First-principles data

Ga2O3 (amorphous), Ga atom (bonded to 4 O; 3.07 Å from the defect) at an O vacancy holding one H (charge +1; as H on metal; the missing O was bonded to 3 Ga; nearest metals Ga at 2.0 Å, Ga at 2.0 Å, Ga at 2.2 Å, Ga at 3.1 Å and Ga at 3.3 Å); r2SCAN meta-GGA (remark: not checked against measurements; a learned potential made the glass; without the cell's charged background, about 0.2 eV higher per unit of positive charge; with the core hole its sign may differ); initial-state Ga 1s core-level shift (CLS) from the mean Ga binding energy in the defect-free film 0.43 eV; initial-state Ga 1s core-level shift (CLS) from the same atom's binding energy in the pristine structure 0.22 eV
amorphous oxide of Ga and Zn in the atomic ratio 1:1, Ga atom (bonded to 4 O; 3.32 Å from the defect) at an O vacancy holding one H (charge +1; as H on metal; the missing O was bonded to 2 Ga and 1 Zn; nearest metals Ga at 1.8 Å, Ga at 2.7 Å, Zn at 3.0 Å, Zn at 3.5 Å and Ga at 3.6 Å); r2SCAN meta-GGA (remark: not checked against measurements; a learned potential made the glass; without the cell's charged background, about 0.2 eV higher per unit of positive charge; with the core hole its sign may differ); initial-state Ga 1s core-level shift (CLS) from the mean Ga binding energy in the defect-free film 0.10 eV; initial-state Ga 1s core-level shift (CLS) from the same atom's binding energy in the pristine structure -0.27 eV
amorphous In-Ga-Zn-O (In:Ga:Zn = 1:3:6), Ga atom (bonded to 4 O; 3.45 Å from the defect) at an O vacancy holding one H (charge -1; as H on metal; the missing O was bonded to 2 Ga and 2 Zn; nearest metals Zn at 1.8 Å, Zn at 2.2 Å, Ga at 2.7 Å, Ga at 3.1 Å and Ga at 3.4 Å); r2SCAN meta-GGA (remark: not checked against measurements; a learned potential made the glass; it may ionize in a larger cell; metals trap two of the electrons, and in HSE06 such forms are almost never as stable as charge +1; without the cell's charged background, about 0.2 eV higher per unit of positive charge; with the core hole its sign may differ); initial-state Ga 1s core-level shift (CLS) from the mean Ga binding energy in the defect-free film -0.46 eV; initial-state Ga 1s core-level shift (CLS) from the same atom's binding energy in the pristine structure -0.08 eV
amorphous Ga-Zn oxide (Ga:Zn = 5:1), Ga atom (bonded to 4 O; 3.61 Å from the defect) at interstitial H (charge +1; as a hydroxyl; nearest metals Ga at 2.4 Å, Zn at 2.6 Å, Ga at 2.6 Å, Zn at 3.1 Å and Ga at 3.1 Å); r2SCAN meta-GGA (remark: not checked against measurements; a learned potential made the glass; includes a lasting rearrangement of the glass; without the cell's charged background, about 0.2 eV higher per unit of positive charge; with the core hole its sign may differ); initial-state Ga 1s core-level shift (CLS) from the mean Ga binding energy in the defect-free film 0.00 eV; initial-state Ga 1s core-level shift (CLS) from the same atom's binding energy in the pristine structure 0.02 eV
amorphous In-Ga-Zn-O (In:Ga:Zn = 1:2:1), Ga atom (bonded to 4 O; 3.82 Å from the defect) at an O vacancy (charge +2; the missing O was bonded to 2 In and 1 Ga; nearest metals Ga at 2.4 Å, In at 2.4 Å, In at 2.4 Å, Zn at 3.0 Å and In at 3.6 Å); r2SCAN meta-GGA (remark: not checked against measurements; a learned potential made the glass; without the cell's charged background, about 0.2 eV higher per unit of positive charge; with the core hole its sign may differ); initial-state Ga 1s core-level shift (CLS) from the mean Ga binding energy in the defect-free film 0.25 eV; initial-state Ga 1s core-level shift (CLS) from the same atom's binding energy in the pristine structure 0.19 eV
amorphous oxide of In and Ga in the atomic ratio 2:1, Ga atom (neighbours O at 1.85, 1.89 and 1.94 Å; H at 1.58 Å; nearest metal In at 3.22 Å; 1.58 Å from the defect) at an O vacancy holding one H (charge +1; as H on metal; the missing O was bonded to 1 In and 2 Ga; nearest metals Ga at 1.9 Å, Ga at 2.5 Å, In at 2.6 Å, In at 2.9 Å and Ga at 3.6 Å); r2SCAN meta-GGA (remark: not checked against measurements; a learned potential made the glass; without the cell's charged background, about 0.2 eV higher per unit of positive charge; with the core hole its sign may differ); initial-state Ga 1s core-level shift (CLS) from the mean Ga binding energy in the defect-free film 0.29 eV; initial-state Ga 1s core-level shift (CLS) from the same atom's binding energy in the pristine structure 0.11 eV
amorphous In-Ga-Zn-O (In:Ga:Zn = 3:2:1), Ga atom (bonded to 5 O; 3.70 Å from the defect) at an O vacancy holding one H (charge +1; as H on metal; the missing O was bonded to 2 In, 1 Ga and 1 Zn; nearest metals Ga at 1.9 Å, Zn at 2.1 Å, In at 2.3 Å, In at 2.7 Å and In at 3.2 Å); r2SCAN meta-GGA (remark: not checked against measurements; a learned potential made the glass; without the cell's charged background, about 0.2 eV higher per unit of positive charge; with the core hole its sign may differ); initial-state Ga 1s core-level shift (CLS) from the mean Ga binding energy in the defect-free film -0.01 eV; initial-state Ga 1s core-level shift (CLS) from the same atom's binding energy in the pristine structure 0.03 eV
amorphous In-Ga-Zn-O (In:Ga:Zn = 3:1:2), Ga atom (bonded to 4 O; 3.39 Å from the defect) at an O vacancy holding two H (charge 0; as two H on metals; the missing O was bonded to 4 In; nearest metals In at 2.1 Å, In at 2.2 Å, In at 2.5 Å, In at 2.5 Å and Ga at 3.6 Å); r2SCAN meta-GGA (remark: not checked against measurements; a learned potential made the glass; with the core hole its sign may differ); initial-state Ga 1s core-level shift (CLS) from the mean Ga binding energy in the defect-free film -0.05 eV; initial-state Ga 1s core-level shift (CLS) from the same atom's binding energy in the pristine structure 0.15 eV
amorphous In-Ga-Zn oxide (In:Ga:Zn = 1:4:1), Ga atom (bonded to 5 O; 3.92 Å from the defect) at an O vacancy (charge 0; the missing O was bonded to 1 In, 2 Ga and 1 Zn; nearest metals Ga at 1.5 Å, Zn at 1.7 Å, Ga at 2.3 Å, In at 2.3 Å and Ga at 3.5 Å); r2SCAN meta-GGA (remark: not checked against measurements; a learned potential made the glass; with the core hole its sign may differ); initial-state Ga 1s core-level shift (CLS) from the mean Ga binding energy in the defect-free film -0.16 eV; initial-state Ga 1s core-level shift (CLS) from the same atom's binding energy in the pristine structure -0.08 eV
amorphous In-Ga-Zn oxide (In:Ga:Zn = 1:3:2), Ga atom (neighbours O at 1.82, 1.82, 1.84 and 1.93 Å; nearest metal Zn at 2.82 Å; 3.68 Å from the defect) at an O vacancy (charge +2; the missing O was bonded to 1 In, 1 Ga and 2 Zn; nearest metals Ga at 2.0 Å, Zn at 2.1 Å, Zn at 2.5 Å, In at 2.7 Å and Ga at 3.5 Å); r2SCAN meta-GGA (remark: not checked against measurements; a learned potential made the glass; includes a lasting rearrangement of the glass; without the cell's charged background, about 0.2 eV higher per unit of positive charge; with the core hole its sign may differ); initial-state Ga 1s core-level shift (CLS) from the mean Ga binding energy in the defect-free film 0.21 eV; initial-state Ga 1s core-level shift (CLS) from the same atom's binding energy in the pristine structure 0.98 eV
amorphous In-Ga-Zn oxide (In:Ga:Zn = 2:3:1), Ga atom (bonded to 4 O; 3.59 Å from the defect) at an O vacancy holding one H (charge -1; as H on metal; the missing O was bonded to 3 In and 1 Ga; nearest metals Ga at 2.0 Å, In at 2.3 Å, In at 2.3 Å, In at 2.4 Å and Ga at 2.8 Å); r2SCAN meta-GGA (remark: not checked against measurements; a learned potential made the glass; it may ionize in a larger cell; metals trap two of the electrons, and in HSE06 such forms are almost never as stable as charge +1; includes a lasting rearrangement of the glass; without the cell's charged background, about 0.2 eV higher per unit of positive charge; with the core hole its sign may differ); initial-state Ga 1s core-level shift (CLS) from the mean Ga binding energy in the defect-free film 0.23 eV; initial-state Ga 1s core-level shift (CLS) from the same atom's binding energy in the pristine structure -0.16 eV
amorphous oxide of Ga and Zn in the atomic ratio 1:2, Ga atom (with a share of the trapped electrons; neighbours O at 1.91 and 1.93 Å; nearest metal Zn at 2.57 Å; 2.3 Å from the defect) at an O vacancy holding one H (charge -1; as H on metal; the missing O was bonded to 1 Ga and 3 Zn; nearest metals Zn at 1.8 Å, Zn at 1.9 Å, Ga at 2.3 Å, Zn at 2.4 Å and Zn at 3.3 Å); r2SCAN meta-GGA (remark: not checked against measurements; a learned potential made the glass; metals trap two of the electrons, and in HSE06 such forms are almost never as stable as charge +1; includes a lasting rearrangement of the glass; without the cell's charged background, about 0.2 eV higher per unit of positive charge; with the core hole its sign may differ); initial-state Ga 1s core-level shift (CLS) from the mean Ga binding energy in the defect-free film 0.53 eV; initial-state Ga 1s core-level shift (CLS) from the same atom's binding energy in the pristine structure 0.58 eV
amorphous Ga-Zn oxide (Ga:Zn = 2:1), Ga atom (bonded to 4 O; 3.10 Å from the defect) at interstitial H (charge -1; as H on metal; nearest metals Ga at 1.6 Å, Zn at 1.8 Å, Ga at 3.0 Å, Ga at 3.1 Å and Ga at 3.2 Å); r2SCAN meta-GGA (remark: not checked against measurements; a learned potential made the glass; usually not the lowest form at this charge; includes a lasting rearrangement of the glass; without the cell's charged background, about 0.2 eV higher per unit of positive charge; with the core hole its sign may differ); initial-state Ga 1s core-level shift (CLS) from the mean Ga binding energy in the defect-free film 0.08 eV; initial-state Ga 1s core-level shift (CLS) from the same atom's binding energy in the pristine structure -0.03 eV
amorphous In-Ga-Zn-O (In:Ga:Zn = 4:1:1), Ga atom (neighbours O at 1.87, 1.90, 1.92 and 2.01 Å; H at 1.78 Å; nearest metal Ga at 3.13 Å; 1.78 Å from the defect) at an O vacancy with one H 4.2 Å away (charge -1; as H on metal; the missing O was bonded to 1 In and 2 Ga; the metals nearest to the vacant site are Zn at 1.7 Å, In at 1.8 Å, In at 2.3 Å, In at 2.4 Å and Ga at 3.5 Å); r2SCAN meta-GGA (remark: not checked against measurements; a learned potential made the glass; metals trap two of the electrons, and in HSE06 such forms are almost never as stable as charge +1; without the cell's charged background, about 0.2 eV higher per unit of positive charge; with the core hole its sign may differ); initial-state Ga 1s core-level shift (CLS) from the mean Ga binding energy in the defect-free film 0.07 eV; initial-state Ga 1s core-level shift (CLS) from the same atom's binding energy in the pristine structure 0.22 eV
amorphous In-Ga-Zn-O (In:Ga:Zn = 1:1:4), Ga atom (bonded to 4 O; 3.04 Å from the defect) at an O vacancy (charge 0; the missing O was bonded to 2 In and 2 Zn; nearest metals In at 1.5 Å, Zn at 1.8 Å, Zn at 2.2 Å, Ga at 3.0 Å and In at 3.1 Å); r2SCAN meta-GGA (remark: not checked against measurements; a learned potential made the glass; with the core hole its sign may differ); initial-state Ga 1s core-level shift (CLS) from the mean Ga binding energy in the defect-free film 0.52 eV; initial-state Ga 1s core-level shift (CLS) from the same atom's binding energy in the pristine structure 0.57 eV
amorphous oxide of Ga and Zn in the atomic ratio 1:5, Ga atom (bonded to 4 O; 3.95 Å from the defect) at an O vacancy (charge 0; the missing O was bonded to 1 Ga and 3 Zn; nearest metals Ga at 1.4 Å, Zn at 1.7 Å, Zn at 2.0 Å, Zn at 2.3 Å and Zn at 3.4 Å); r2SCAN meta-GGA (remark: not checked against measurements; a learned potential made the glass; with the core hole its sign may differ); initial-state Ga 1s core-level shift (CLS) from the mean Ga binding energy in the defect-free film 0.11 eV; initial-state Ga 1s core-level shift (CLS) from the same atom's binding energy in the pristine structure 0.19 eV
melt-quenched amorphous InGaZnO4 (quench rate 270 K/ps), Ga atom (bonded to 5 O; 3.35 Å from the defect) at interstitial H (charge +1; as a hydroxyl; nearest metals Ga at 2.4 Å, Zn at 2.5 Å, Ga at 3.2 Å, Ga at 3.3 Å and In at 3.4 Å); r2SCAN meta-GGA (remark: not checked against measurements; a learned potential made the glass; without the cell's charged background, about 0.2 eV higher per unit of positive charge; with the core hole its sign may differ); initial-state Ga 1s core-level shift (CLS) from the mean Ga binding energy in the defect-free film 0.02 eV; initial-state Ga 1s core-level shift (CLS) from the same atom's binding energy in the pristine structure 0.06 eV
amorphous oxide of In and Ga in the atomic ratio 1:2, Ga atom (bonded to 5 O; 3.07 Å from the defect) at interstitial H (charge +1; as a hydroxyl; nearest metals Ga at 2.4 Å, Ga at 2.4 Å, Ga at 3.0 Å, Ga at 3.1 Å and In at 3.4 Å); r2SCAN meta-GGA (remark: not checked against measurements; a learned potential made the glass; without the cell's charged background, about 0.2 eV higher per unit of positive charge; with the core hole its sign may differ); initial-state Ga 1s core-level shift (CLS) from the mean Ga binding energy in the defect-free film 0.17 eV; initial-state Ga 1s core-level shift (CLS) from the same atom's binding energy in the pristine structure 0.05 eV
amorphous In-Ga-Zn-O (In:Ga:Zn = 2:1:1), Ga atom (neighbours O at 1.87, 1.91 and 1.92 Å; H at 1.55 Å; nearest metal In at 3.01 Å; 1.55 Å from the defect) at an O vacancy with one H 2.3 Å away (charge -1; as H on metal; the missing O was bonded to 1 In and 2 Ga; the metals nearest to the vacant site are Ga at 1.7 Å, In at 1.7 Å, Ga at 2.2 Å, Zn at 3.2 Å and In at 3.2 Å); r2SCAN meta-GGA (remark: not checked against measurements; a learned potential made the glass; it may ionize in a larger cell; metals trap two of the electrons, and in HSE06 such forms are almost never as stable as charge +1; without the cell's charged background, about 0.2 eV higher per unit of positive charge; with the core hole its sign may differ); initial-state Ga 1s core-level shift (CLS) from the mean Ga binding energy in the defect-free film 0.36 eV; initial-state Ga 1s core-level shift (CLS) from the same atom's binding energy in the pristine structure 0.15 eV
amorphous oxide of In and Ga in the atomic ratio 1:5, Ga atom (with a share of the trapped electrons; neighbours O at 1.91, 1.91 and 1.94 Å; nearest metal Ga at 2.49 Å; 2.48 Å from the defect) at an O vacancy holding one H (charge -1; as H on metal; the missing O was bonded to 3 Ga; nearest metals Ga at 1.6 Å, Ga at 1.8 Å, Ga at 2.5 Å, Ga at 3.4 Å and Ga at 3.6 Å); r2SCAN meta-GGA (remark: not checked against measurements; a learned potential made the glass; metals trap two of the electrons, and in HSE06 such forms are almost never as stable as charge +1; without the cell's charged background, about 0.2 eV higher per unit of positive charge; with the core hole its sign may differ); initial-state Ga 1s core-level shift (CLS) from the mean Ga binding energy in the defect-free film -0.21 eV; initial-state Ga 1s core-level shift (CLS) from the same atom's binding energy in the pristine structure -0.24 eV
amorphous oxide of In and Ga in the atomic ratio 1:1, Ga atom (bonded to 4 O; 2.34 Å from the defect) at an O vacancy holding two H (charge +2; as one H on metal and a hydroxyl; the missing O was bonded to 3 In and 1 Ga; nearest metals In at 2.0 Å, In at 2.2 Å, Ga at 2.4 Å, In at 2.8 Å and In at 3.8 Å); r2SCAN meta-GGA (remark: not checked against measurements; a learned potential made the glass; without the cell's charged background, about 0.2 eV higher per unit of positive charge; with the core hole its sign may differ); initial-state Ga 1s core-level shift (CLS) from the mean Ga binding energy in the defect-free film 0.06 eV; initial-state Ga 1s core-level shift (CLS) from the same atom's binding energy in the pristine structure 0.12 eV